Simulation summary

r2SCAN+rVV10 with HSE06 band edges predicts that F-43m ZnS(100) on Pm-3m K3OI(100) has a valence band discontinuity ΔEv (positive if higher in the film) of 0.0927 eV and a conduction band discontinuity ΔEc (positive if higher in the film) of 1.14 eV. r2SCAN+rVV10 with HSE06 band edges predicts that the cubic Cs2SnCl6(111)/cubic Ge(111) heterojunction has a valence band discontinuity ΔEv (positive if higher in the film) of -3.16 eV and a conduction band discontinuity ΔEc (positive if higher in the film) of 0.0866 eV. r2SCAN+rVV10 with HSE06 band edges predicts that the rhombohedral NaInSe2(01-12)/hexagonal MoTe2(0001) heterojunction has a valence band discontinuity ΔEv (positive if higher in the film) of -1.21 eV and a conduction band discontinuity ΔEc (positive if higher in the film) of -0.636 eV. r2SCAN+rVV10 with HSE06 band edges predicts that the cubic SiGe(110)/tetragonal Mg2NF(101) heterojunction has a valence band discontinuity ΔEv (positive if higher in the film) of 1.40 eV and a conduction band discontinuity ΔEc (positive if higher in the film) of -1.26 eV. r2SCAN+rVV10 with HSE06 band edges gives the cubic CaTe(100)/orthorhombic Cu2MgSiS4(010) heterojunction a valence band discontinuity ΔEv (positive if higher in the film) of 1.02 eV and a conduction band discontinuity ΔEc (positive if higher in the film) of -0.0646 eV. r2SCAN+rVV10 with HSE06 band edges gives the tetragonal Ag2BaGeS4(110)/tetragonal CuGaS2(110) heterojunction a valence band discontinuity ΔEv (positive if higher in the film) of 0.438 eV and a conduction band discontinuity ΔEc (positive if higher in the film) of -0.120 eV. r2SCAN+rVV10 with HSE06 band edges gives the tetragonal InGaSb2(100) [zincblende (110)]/cubic PbTe(110) heterojunction, fit 3 a valence band discontinuity ΔEv (positive if higher in the film) of 0.516 eV and a conduction band discontinuity ΔEc (positive if higher in the film) of 0.243 eV. r2SCAN+rVV10 with HSE06 band edges gives the tetragonal CaWO4(001)/cubic Si(110) heterojunction, fit 4 a valence band discontinuity ΔEv (positive if higher in the film) of -4.48 eV and a conduction band discontinuity ΔEc (positive if higher in the film) of -0.00981 eV.